Calculated properties

formula & space group & case & theory & remark & result \\
\hline
ZnInGaO4 & R3m & Br on O's site, ordered model, (1 Ga + 3 Zn)-coordinated O site, charge +1, no free-carrier scattering, 1e20 defects/cm³, averaged over directions & PBEsol (partly with r2SCAN force constants) + T-matrix and Boltzmann transport & the same calculation in r2SCAN missed its lab check on dopants that give free carriers; the defect's scattering is probably a little low; the real, disordered material conducts heat much less well & phonon thermal conductivity kph at 300 K for a Casimir length of 20 nm 4.62 W m⁻¹ K⁻¹; phonon thermal conductivity kph at 300 K for a Casimir length of 100 nm 7.42 W m⁻¹ K⁻¹; phonon thermal conductivity kph at 300 K for a Casimir length of 1000 nm 12.0 W m⁻¹ K⁻¹ \\
V_O–H pair near the orthorhombic Hf0.5Zr0.5O2(100)/amorphous SiO2 heterointerface & - & in orthorhombic Hf0.5Zr0.5O2, 1.8 Å from interface 2 & TASK & one site in one model; shallow levels aren't counted; the passivant doesn't stay bonded at the defect; its depth differs with its charge & stable charge state with the Fermi level at the VBM of orthorhombic Hf0.5Zr0.5O2 3 e; most stable charge state for EF at the conduction band minimum of orthorhombic Hf0.5Zr0.5O2 -1 e \\
4H-SiC & - & (Al_Si + Al_Si) complex, minimum-energy configuration at every charge state & DD-r2SCAN & not checked against measurements & algebraically smallest eigenvalue of Pij, the elastic dipole tensor, in the -1 charge state with EF at the valence-band edge (positive if the crystal expands) 2.1 eV; median eigenvalue of Pij for q = -1 and EF = Ev (positive = lattice expansion) 13.3 eV; elastic dipole tensor, max. principal value (q = -1, EF at VBM, > 0 for expansion) 16.9 eV \\
orthorhombic Pmc2₁ MgZnO2 with Mo at 2.6×10²¹ cm⁻³ on 12.5% of Mg sites & - & ordered alloy, periodic array of neutral dopants, at the undoped r2SCAN lattice, site symmetry 1, no spin-orbit coupling & HSE06 on r2SCAN geometries & not checked against measurements; the host is distorted throughout the cell; another form is close in energy, and other methods may prefer it & VBM shift upon doping, with host-core alignment -0.067 eV; VBM spectral weight 68 %; atom-projected weight of Mo at the valence band edge EV 0.5 %; Ev(minority spin) − Ev(majority spin) 0.031 eV \\
alpha-quartz SiO2 & P3221 & P on Si's site next to P on Si's site, net spin 1 μB at charge -1 and 0 μB at charge -2, in a metastable form at charge -2 & DD-r2SCAN + one-dimensional multiphonon theory with HSE06 coupling & one charge is never the lowest (negative U); it has rearranged away from the named sites; one vibration describes it poorly; the repulsion is overstated; depends on where the coupling is taken; such values missed their lab check badly, and real capture can be far faster & σn(T = 300 K) for direct multiphonon capture of an electron at a defect of charge -1 1.4e-22 cm² \\
the reaction NHN* → NH* + N* on Ir(100) & - & - & optB88-vdW//rev-vdW-DF2 & not checked against measurements & reaction energy with each species adsorbed separately -0.34 eV \\
alpha-Al2O3 & R-3c & C on O's site next to Mg on Al's site, charge 0, C1 symmetry, local vibrational mode: the only one & r²SCAN & its lab check passed, but had no case like this & harmonic wavenumber ν̃ 934 cm^-1; vibrational frequency in the harmonic approximation with the defect's C labelled as ¹³C rather than ¹²C 908 cm^-1 \\
V_O defect in the interface region of SiO2 on Si(111) & - & z = 2.4 Å into a-SiO2 (z = 0 at interface 1), bonding neighbors: 2 Si & HSE06 & one site in one model; a metastable level; the carrier is trapped on other atoms nearby; its rebonding leaves an atom further out short of a bond; this method missed its lab check & total mass-weighted displacement, +2/+1 2.2 amu^½ Å \\
single interstitial Bi atom in a-Ti35Al15N50 & - & initially placed in the largest voids and relaxed, averaged over sites & r²SCAN & a learned potential made the glass & Bader charge of Bi at the transition state of the easiest hop -0.38 e; atomic volume of Bi from Bader analysis, saddle point of the easiest hop 30.3 Å³; magnetic moment of Bi at the easiest hop's saddle 0 Bohr magnetons; closest-atom distance from Bi at the transition state of the lowest-barrier diffusion hop 2.48 Å \\
amorphous Nb2O5 & - & reaction Nb-O + NH3 → Nb-NH2 + H-O of one molecule with one Nb-O bond, at one 3.39 Å bond picked for a low transition state, with the attacked Nb bonded to 5 O, and the leaving O to 2 Nb at angles of 113° and 134° to the bond & transition-state theory on r2SCAN+rVV10 & not checked against measurements; a learned potential made the glass; other bonds change too; includes the molecule's move from another atom, where it may react more easily; the attacked bond doesn't fully break; no tunnelling or back reaction & log₁₀(k0/s⁻¹) at 25 °C, with the zero-point term absorbed into the prefactor k0 14.6; log₁₀(k0/s⁻¹) at 400 °C, with the zero-point term absorbed into the prefactor k0 13.6; log₁₀(k0/s⁻¹) at 900 °C, with the zero-point term absorbed into the prefactor k0 13.3 \\
diamond cubic Si & Fd-3m & Au on Si's site next to interstitial vanadium (V, which isn't a vacancy), charge -1, spin 3/2, about C3v symmetry, nucleus: Au with 4 Si at 2.31 to 2.46 Å and 1 V at 2.61 Å, part of the defect, 2.61 Å from the atom with the most spin & PBEsol on HSE06 geometries & transition-metal guests' couplings missed their lab check; sensitive to the k-mesh & isotropic HFCC of gold-197 23.9 MHz; ¹⁹⁷Au hyperfine anisotropy parameter (A∥ − a_iso)/2 0.82 MHz \\
aqueous In(NH2)2(NH3)-NHIn(NH2)2(NH3) + F⁻ reaction (In–N cleavage, InN cluster model) & - & with 3 extra explicit water molecules and 1 M etchant, route where the new group first attaches to the metal & PBE0-D3(BJ)/SMD//B3LYP-D4 & this method missed its lab check; includes the metal's uptake of water; the metal may hold too few waters; forms with a further bridge, which can be much lower, were left out & ΔG of the reactant complex vs. separated reactants (25 °C) -90.0 kJ/mol; ΔG‡(TS1) vs. separated reactants (In–F formation, 25 °C) -47.5 kJ/mol; free energy at 25 °C of the intermediate with the bond unbroken and a new non-aqua ligand on the metal centre, relative to the isolated reactants -66.0 kJ/mol; free energy of the second transition state (In–N bond breaking) relative to the isolated reactants at 25 °C -37.1 kJ/mol; G_rel of the product complex (25 °C, reference: infinitely separated reactants) -58.2 kJ/mol \\
m-HfO2 & - & (Si_Hf + Ca_Hf) complex, charge -1, spin 1/2, about C1 symmetry, nucleus: O with 1 Si at 1.73 Å, 1 Hf at 2.24 Å and 1 Ca at 2.78 Å, with the most spin & HSE06 & this charge is never the stable one & oxygen-17 hyperfine interaction tensor eigenvalue closest to zero 9.67 MHz; ¹⁷O A-tensor eigenvalue of intermediate magnitude 10.1 MHz; ¹⁷O principal hyperfine coupling constant (largest in magnitude) -234 MHz; core-polarisation term of the isotropic ¹⁷O HFCC 69.4 MHz \\
vapor-phase GeH2 insertion into a bond of RhCl3 producing Rh(GeH2Cl)Cl2 & - & - & PW6B95-D3(BJ)//ωB97X-D3(BJ) & the same calculation in ωB97M-V missed its lab check on transition metals' reaction enthalpies; a ground state's spin is unsure & enthalpy change of the reaction at 298 K -322.1 kJ/mol \\
gallium nitride (GaN) & - & (Be_i + B_Ga) complex, charge +2, Cs symmetry, local vibrational mode: the 6th highest of 13, mostly of atoms other than the defect's B and Be, in a phonon gap & r²SCAN & its lab check passed, but had no case like this & harmonic wavenumber ν̃ 520 cm^-1; mode wavenumber in the harmonic approximation (defect B as B-10 rather than B-11) 520 cm^-1 \\
polar orthorhombic (Pca21) HfO2 with Sc on 12.5% of the cation sites and compensating vacancies on 3.12% of the O sites & - & (001) film at 0% biaxial strain, one quasi-random Hf28Sc4O62 cell, single domain, axis 1 the long one and 3 along the polarization as counted from fluorite & r2SCAN+rVV10 & not checked against measurements & elastic constant C44 82 GPa; elastic constant C55 75 GPa; elastic constant C66 113 GPa \\
the reaction CH3CH2I* → CH2CH2I* + H* on Mo(110) precovered with 10.7 CO per nm² & - & 1.12 nm² cell & r2SCAN+rVV10//rev-vdW-DF2 & not checked against measurements & reaction energy with each species adsorbed separately 0.64 eV \\
pristine β-Si3N4(0001) & - & C atom (in C12H9Co2O6; bonded to 2 C and 2 Co) of reacted dicobalt hexacarbonyl tert-butylacetylene (split into C12H9Co2O6 (on N and Si) and H (on N)), surface concentration Γ = 0.67 nm⁻² & r2SCAN on r2SCAN+rVV10 geometries & the surface is metastable, as it has a lower form; other products may be lower & Bader charge on C in the ground state -0.30 e; atoms-in-molecules (AIM) charge on C with the core vacancy present and its charge counted -1.18 e; adsorbate's uptake of Bader electrons in response to core ionisation (overstates the charge transfer) 0.26 \\
La-for-Hf substitution in the TiN(001)/a-HfO2/TiN(001) stack & - & interface 1, 2.5 Å from the electrode's outermost plane, site bonded to 1 N and 5 O, 8.6×10¹³ /cm² & LAK & one site in one model & defect-induced gain in Bader electrons of the electrode -0.43; Bader charge of the La atom 2.08 e \\
H diffusion along the coincidence interface of Ru(0001) with Ti(0001) & - & matched at 16:13 surface cells, rotated by 13.9°, Ti strained by 2.2% and 2.2% & r²SCAN & this method missed its lab check; an idealized interface; metastable, as the host can rebuild around the defect; the defect probably lies lower away from the interface & E_seg relative to the most stable bulk Ru site (negative = bound) -0.57 eV \\
zinc-blende Ge0.5Si0.5 & - & point defect Co_Si, modeled as ordered, uncharged defect, 1 unpaired e⁻ & HSE06 & rough, as its electronic state depends on the k-points & d(Co–Ge) to the closest Ge atom 2.38 Å; Co–Ge stretching force constant for the nearest Ge atom 6.9 eV/Å²; 2nd to 4th shortest Co–Ge interatomic distance 2.40 Å; radial force constant kr between Co and each of the 2nd to 4th closest neighbouring Ge atoms 5.1 eV/Å² \\
OsAl intermetallic & Pm-3m & point defect Ti_Al & RPBE on r2SCAN geometries & not checked against measurements & dissolution energy of Ti with elemental bulk Ti and Al as reference states -0.85 eV \\
an extra Au atom in organosilicate glass (SiCOH) with CH2 as a quarter of its bridges & - & mean over cells' lowest sites & r²SCAN & not checked against measurements; the glass is a bond-switching model & trap level Et − Ev (+1/0) 2.29 eV; trap level Et − Ev (0/-1) 2.32 eV \\
gaseous Ir(EtCp)(C2H4) & - & name: (ethylcyclopentadienyl)(ethylene)iridium & G0W0@ωB97X-D3(BJ)//ωB97X-D3(BJ) & not checked against measurements & BE of occupied level 7 (levels counted from the highest, degeneracies grouped) 12.5 eV; BE of occupied level 8 (levels counted from the highest, degeneracies grouped) 12.8 eV; BE of occupied level 9 (levels counted from the highest, degeneracies grouped) 13.4 eV; BE of occupied level 10 (levels counted from the highest, degeneracies grouped) 13.5 eV; BE of occupied level 11 (levels counted from the highest, degeneracies grouped) 14.0 eV; BE of occupied level 12 (levels counted from the highest, degeneracies grouped) 14.4 eV \\
W2C & P-31m & Mn migration by the vacancy mechanism, on W's site, paired with a vacancy of W & r²SCAN & - & net atomic charge of Mn from Bader analysis, lowest-energy state 0.84 e; Mn magnetic moment in the lowest-energy configuration 3.12 Bohr magnetons; defect-induced volume change upon relaxation, lowest-energy state -5.9 Å³; d_min(Mn-C) in the lowest-energy configuration 2.02 Å \\
gallium arsenide (GaAs) & - & (Ga_As + Be_Ga) complex, charge state +1 & r²SCAN & the ground state's spin is unsure & net atomic charge from Bader analysis for one Ga atom 1.4 Å from the center of the defect 0.12 e; net atomic charge from Bader analysis for one As atom 2.6 Å from the center of the defect -1.03 e; 2-atom average of the As net atomic charge (Bader) at 2.9 Å from the defect center -1.00 e; 2-atom average of the Ga net atomic charge (Bader) at 3.3 Å from the defect center 0.45 e; net atomic charge from Bader analysis for one Ga atom 3.9 Å from the center of the defect 0.58 e; 2-atom average of the As net atomic charge (Bader) at 4.1 Å from the defect center -0.66 e \\
gas-phase reaction Hf(CH3O)3Cp + SiF(OH)(OSiH3)2 → Hf(OSiF(OSiH3)2)(CH3O)2Cp + CH3OH & - & second reactant: a molecular model of a silanol beside a fluoride; surface modeled: silica & ωB97X-D3(BJ) & - & entropy of reaction at 298 K and 1 bar -55.4 J/(mol K) \\
amorphous Ga-Zn-O with Ga:Zn = 5:1 & - & O atom (of a hydroxyl; neighbours Ga at 1.89 Å (which has 4 O), Ga at 1.92 Å (4 O); H at 0.972 Å; 0.97 Å from the defect) at interstitial H (charge +1; as a hydroxyl; nearest metals Ga at 2.4 Å, Ga at 2.5 Å, Ga at 2.9 Å, Ga at 3.1 Å and Zn at 3.3 Å), smeared by 1 eV, energy axis anchored to the peak position measured for ZnO & LAK with a full core hole on r2SCAN geometries & not checked against measurements; a learned potential made the glass & O K-edge XAS peak cross-section (1st of 3 peaks) 1.39 Mb; O K-edge XANES peak height (absolute cross section, 2nd of 3 peaks) 1.64 Mb; oxygen K-edge X-ray absorption cross section at peak 3 of 3 0.51 Mb \\
Ru & P63/mmc & substitutional-interstitial Al-N pair (Al on the Ru site), cell with 96 lattice sites, defect–defect distance 4.53 Å, 1 bridging host atom, N 6-fold coordinated to Ru & PBEsol on rescaled r2SCAN geometries & not checked against measurements; the interaction reaches far, so further shells and periodic images may matter; may not be converged with the k-mesh & binding energy (positive for attraction) 0.071 eV \\
amorphous In-Ga oxide (In:Ga = 1:2) & - & Ga atom (bonded to 4 O; 3.73 Å from the defect) at interstitial H (charge +1; as a hydroxyl; nearest metals Ga at 2.2 Å, Ga at 2.4 Å, Ga at 2.7 Å, Ga at 2.7 Å and Ga at 2.8 Å) & r²SCAN & such values missed their lab check; a learned potential made the glass; includes a lasting rearrangement of the glass; the sign means little, as η is near 1 & gallium-71 quadrupolar coupling C_Q -9.9 MHz; electric-field-gradient (EFG) asymmetry η 0.94 \\
ZrSiO4 & I41/amd & point defect Mo_Si, chemical potentials referenced to the elemental phases & HSE06 & a hybrid suits this metal reservoir poorly; not checked against measurements & midgap formation energy 5.08 eV; most stable charge state with the Fermi level at midgap 1 e; formation energy at the VBM for charge state +2 -1.02 eV; formation energy at the VBM for charge state +1 1.85 eV; formation energy at the VBM for charge state 0 5.50 eV; formation energy at the VBM for charge state -1 10.50 eV \\
vanadium carbide (VC) & Fm-3m & B bound to the V vacancy, B coordination: 4 C, host C off-site & r²SCAN & run without spin, though r2SCAN would give the crystal moments & nearest B–C separation 1.64 Å; off-center displacement of B from the vacancy at the nearest ideal V site 0.73 Å; d(B–nearest vacant C site) 2.5 Å \\